Calculated properties

Calculations on AuZn [R-3m] with GGA-PBE yield a density of electronic states g(E) within roughly 0.2 eV on either side of the Fermi level of 0.301 states/eV per atom and a mean magnitude of the group velocity on the Fermi surface of 10.84 10⁵ m/s.
Calculations on ZrNb3 [Cmmm] with GGA-PBEsol yield a mean atomic volume of 18.5 A^3/atom.
Calculations on zinc telluride (ZnTe) [P63mc] (uniaxial strain ε = +1% along [0001]) with GGA-PBEsol yield an avg. transverse strain εT of -0.224 %.
Calculations on cubic perovskite potassium tin iodide (at 8 GPa) with GGA-PBEsol yield a mean atomic volume of 35.8 A^3/atom.
With GGA-PBE, we obtain for V6AlIn [Pm-3] a net magnetization of 0.28 Bohr magnetons per atom.
Calculations on Co2RhNi [Cmmm] with GGA-PBEsol yield a net magnetization of 1.11 Bohr magnetons per atom.
With r²SCAN, we obtain for RbKMnO2 [C2/c] a maximum spin magnetic moment on a single atom of 4.290 μ_B.
Calculations on ordered Si0.5Ge0.5 [Pmna] ((001) in-plane biaxial strain of -1%) with PET-MAD-S 1.6 (machine-learned potential) yield a mean atomic volume of 21.2 A^3/atom.
Calculations on K3Ni2F9 [P63/mmc] with PBE+U yield a net magnetization of 0.43 Bohr magnetons per atom.
Calculations on Ir3Co7 [P3m1] (at 10 GPa) with LDA yield a net magnetization of 1.06 Bohr magnetons per atom.
Calculations on Be4La2YScO10 [P1] (uniaxial strain ε = -3% along [001]) with TPSS yield a calculated minimum direct energy gap of 4.483 eV.
Calculations on Fe3CoPdNi [Amm2] with GGA-PBE yield a density of electronic states g(E) within roughly 0.2 eV on either side of the Fermi level of 0.869 states/eV per atom, a degree of spin polarisation around EF of -66.04 % and a maximum spin magnetic moment on a single atom of 2.852 μ_B.
Calculations on ordered SrHf0.5Zr0.5O3 [Pmm2] with MACE-MPA-0 (machine-learned potential) yield a modulus of rigidity (Hill average) of 60.03 GPa and a VRH Young's modulus of 157.8 GPa.
With PBEsol+U, we obtain for Pb2SnTiO6 [Imm2] a mh* (harmonic average over directions) of 0.611 m_e.
Calculations on ordered Ga0.5Al0.5P0.5As0.5 [Pmm2] with GGA-PBEsol yield a mh* (harmonic average over directions) of 0.219 m_e.
With PBEsol+D3, we obtain for Al3As2Sb [C222] (remark: doubtful: it includes the strain energy of another functional's geometry) an energy difference ΔE with respect to the I-4m2 ordered configuration of -0.859 meV per atom.
Calculations on In2GaAlO6 [R3] with GGA-PBEsol yield a mh* (harmonic average over directions) of 1.658 m_e.
Calculations on InGaAlSb3 [Imm2] with GGA-PBEsol yield a mean atomic volume of 30.8 A^3/atom.
Calculations on SrCaAl2O6 [P4/mmm] (-1.5% uniaxial strain along [001]) with GGA-PBE yield a lattice parameter along the a axis of 5.391 angstrom, a unit-cell edge length c of 3.733 angstrom, a mass density of 4.250 g/cc, an average nearest-neighbor distance of 2.043 angstrom, a shortest O nearest-neighbour distance of 1.866 angstrom and a maximum first-shell bond length around oxygen of 1.906 angstrom.
Calculations on WMoTe4 [P-6m2] (at 4.5 GPa) with GW (G0W0 from PBE) yield a calculated minimum direct energy gap of 1.171 eV.
With PBE+U, we obtain for Rb3MnZn2F9 [P63/mmc] a lattice parameter along the a axis of 6.074 angstrom and a unit-cell edge length c of 14.88 angstrom.
Calculations on Li5AuCl6 [C2/m] with PET-MAD-S 1.6 (machine-learned potential) yield a compression modulus of 27 GPa.
Calculations on ordered SnS0.25Se1.75 [C2] with LDA (remark: doubtful: it relaxed to a cell whose proportions differ from the given one's by over 8%) yield a mean atomic volume of 28.2 A^3/atom.
Calculations on an ultrathin sheet of NbWS4 with GGA-PBEsol yield a work function φ of 5.95 eV.
Calculations on GeSi11 [Cm] with LDA yield a mean atomic volume of 19.7 A^3/atom.
With r²SCAN, we obtain for Y3In2Al2GaN8 [Cm] a calculated minimum direct energy gap of 1.961 eV.
Calculations on CuAsSe2 [P-4m2] with GGA-PBEsol yield a mass density of 5.511 g/cc, an average nearest-neighbor distance of 2.459 angstrom, a lattice parameter along the a axis of 4.395 angstrom, a unit-cell edge length c of 4.625 angstrom and a smallest separation between any copper atom and another atom of 2.433 angstrom.
Calculations on ErDyMnB2 [Pnma] with GGA-PBE yield a mean atomic volume of 17.1 A^3/atom.
With LDA, we obtain for ScIn2AlO6 [Cm] (+2% equibiaxial strain in (010), other strain components zero) a mean in-plane normal stress in the tension-positive convention of 7.755 GPa.
Calculations on Sn5Pb7Si4 [P3m1] with GGA-PBEsol yield a formation enthalpy of 0.34 eV/atom.
Calculations on Eu2Ag12As7 [P-6] with PBE+U yield a lattice parameter along the a axis of 10.77 angstrom and a unit-cell edge length c of 4.296 angstrom.
Calculations on ordered Al0.25In0.5Ga0.25As [P-42m] with GGA-PBEsol (remark: without LO-TO splitting) yield a highest-frequency Γ mode without LO–TO splitting of 335 1/cm.